Computed values

PBE0-D3(BJ)//ωB97X-D3(BJ) run on exchange reaction RhH₂Cl(g) + BH₃(g) → RhH₃(g) + BH₂Cl(g) (remark: not checked against measurements) finished: reaction enthalpy at 298 K = -67.2 kJ/mol
PW6B95-D3(BJ)//ωB97X-D3(BJ) run on the gas-phase protolysis Al(C2H5)Cl2 + HCl → AlCl3 + C2H6 finished: reaction enthalpy at 298 K = -148.0 kJ/mol